Computed values

Crystal	Space group	System	Theory	Work function [eV]
Ca5Au4	P21/c	(100) surface	r2SCAN+rVV10	3.30